orthorhombic Ca$_3$Hf$_2$ZrO$_9$ (space group Cmmm)
functional: PBEsol
cell volume per atom: 13.6 Å3/atom

cubic hafnium disulfide (HfS$_2$) (space group Pa-3)
functional: rVV10
cell volume per atom: 21.1 Å3/atom